First-principles data

| crystal | symmetry | case | theory | remark | result |
|---|---|---|---|---|---|
| Cu3SbSe4 | P-43m, cubic | substitutional iodine on the selenium site, 1 in 16 | r2SCAN | - | a 5.701 Å; average distance from the dopant site to its 4 nearest neighbors 2.780 Å; relative change in volume per atom 2.290 % |
| RbSbS2 | P-1 | As substituting for S (site 3 of 4), 1 in 16 | DD-RSH-CAM | - | theoretical energy gap between occupied and unoccupied states 1.638 eV; net μ_spin per cell 1 μ_B; highest spin magnetic moment among all atomic sites 0.469 μ_B |
| Cu2SiTe3 | Fdd2, orthorhombic | - | PET-OMat-S+D3(BJ) (machine-learned potential) | - | Hill shear modulus 23.12 GPa; VRH Young's modulus 61.35 GPa; isotropic Poisson ratio (VRH) 0.327; isotropic aggregate VP 3.911 km s⁻¹; transverse elastic wave velocity in the polycrystal 1.984 km s⁻¹; Debye temperature (elastic) 225.4 K |
| Rh8Al (110) | I4/mmm, tetragonal | 22.7 Å film | r2SCAN | - | work function Φ 4.95 eV |
| Li3BiO4 | P2/c, monoclinic | substitutional fluorine on the oxygen site (6-fold site), 4.17% F | PBEsol | - | net μ_spin per cell 0.984 μ_B; highest spin magnetic moment among all atomic sites 0.202 μ_B |
| Si2GeN4 (010) | P21/m, monoclinic | 5.9 Å film | HSE06 | - | CBM depth below vacuum 4.04 eV |
| CrCo2 (010) | Cmcm, orthorhombic | 19.1 Å film | MEAM (force field) | - | specific surface energy 1.94 J m-2 |
| Ti5TaN6 (010) | C2/m, monoclinic | 9.0 Å film | HSE06 | doubtful: it includes the strain energy of another functional's geometry | specific surface energy 2.59 J m-2 |
| FeSeO3F | P21/c, monoclinic | substitutional nitrogen on the oxygen site (site 1 of 3), 1 in 24 | PBEsol | not the ground state | substitutional energy 3.49 eV |
| KCl2 | C2/m, monoclinic | - | LDA | doubtful: it includes the strain energy of another functional's geometry | formation energy per atom -1.48 eV per atom |
| Zr8CN7 | P4/mmm | neutral N vacancy (site 3 of 4), 32-atom cell | r²SCAN+SOC | - | near-Fermi-level density of states (DOS, window half-width ≈ 0.4 eV) 0.314 states/eV per atom |
| Ti7GaN2 | Fm-3m | H substituting for N, 1 in 8 | r2SCAN | - | a 8.247 Å; average distance from the dopant site to its 6 nearest neighbors 2.038 Å; relative change in volume per atom -0.315 % |
| Ca5TaN4F2 | Amm2, orthorhombic | neutral interstitial nitrogen, 36-atom cell, from the pure elements | HSE06 | doubtful: it includes the strain energy of another functional's geometry | defect formation enthalpy ΔHf -2.88 eV |
| Ta4N5 | I4/m | Fe substituting for Ta, 1 in 16 | r²SCAN-L | - | near-Fermi-level density of states (DOS, window half-width ≈ 0.4 eV) 0.200 states/eV per atom; DOS spin polarization near EF -12.56 %; net μ_spin per cell 3.211 μ_B; highest spin magnetic moment among all atomic sites 3.057 μ_B |
| Sn2Ge2S3Se5 | Pm, monoclinic | - | r²SCAN+D3(BJ) | - | theoretical min. direct gap 0.751 eV |
| NbMo11Al4 | I-42m | neutral Mo vacancy (site 3 of 3), 32-atom cell, from the pure elements | HSE06 | doubtful: it includes the strain energy of another functional's geometry | defect formation enthalpy ΔHf 4.18 eV |
| Ba2SrS3 (010) | Immm, orthorhombic | 9.3 Å film | PBEsol | - | CBM depth below vacuum 2.23 eV |
| Nb5Te4 | I4/m | Ir substituting for Nb (7-fold site), 1 in 15 | r2SCAN | - | near-Fermi-level density of states (DOS, window half-width ≈ 0.4 eV) 0.601 states/eV per atom |
| vacancy-ordered double perovskite Rb2HfCl6 | Fm-3m | (111) surface, 11.7 Å film | PBEsol | - | ionization potential (IP) 6.90 eV |
| YAg8 (110) | I4/mmm, tetragonal | 18.6 Å film | r2SCAN | - | specific surface energy 0.94 J m-2 |
| HfAsP | P4/nmm | (100) surface, 7.2 Å film | r2SCAN | - | work function Φ 4.55 eV |
| Ta2NbWRu2 | Cmmm | (100) surface, 8.9 Å film | HSE06 | doubtful: it includes the strain energy of another functional's geometry | specific surface energy 2.88 J m-2 |
| In2Ga2Se3S | Fmm2, orthorhombic | - | r2SCAN | - | mass per unit volume 5.200 g/cc; average nearest-neighbor distance 2.558 Å; a 6.268 Å; cell parameter along the b axis 11.37 Å; lattice constant c 11.43 Å; average bond length from Se to its 2 closest atoms 2.434 Å |
| InSbS4 | P2/m, monoclinic | - | r²SCAN+rVV10 | - | formation energy per atom -0.46 eV per atom |
| SrIr2GaSn | P4/nmm, tetragonal | - | BEEF-vdW | - | near-Fermi-level density of states (DOS, window half-width ≈ 0.4 eV) 0.440 states/eV per atom |
| Sc9Al3O2 | P-3m1 | - | PBEsol | - | B0 92 GPa |
| Y3In4 | R-3 | - | r2SCAN | - | near-Fermi-level density of states (DOS, window half-width ≈ 0.4 eV) 0.603 states/eV per atom |
| YbAl2Ge2 | P-3m1, trigonal | neutral missing ytterbium atom, 30-atom cell | r2SCAN | - | average outward movement of the atoms coordinating the defect site -0.042 Å; greatest distance moved by any host atom 0.051 Å |
| BaCuBi | I41md, tetragonal | - | WC | - | near-Fermi-level density of states (DOS, window half-width ≈ 0.2 eV) 0.115 states/eV per atom |
| SnPb3Se2Te2 | Fmm2 | - | PBE0 | - | theoretical VBM–CBM gap 1.06 eV |
| Nb3WV2C6 | Pm | Mo substituting for Nb (site 3 of 3), 1 in 6 | r2SCAN | - | a 5.341 Å; cell parameter along the b axis 3.085 Å; lattice constant c 7.502 Å; average distance from the dopant site to its 6 nearest neighbors 2.210 Å; relative change in volume per atom -0.518 % |
| Pb2HfRuO6 (100) | I4/m, tetragonal | 5.6 Å film | PBEsol | - | specific surface energy 0.96 J m-2 |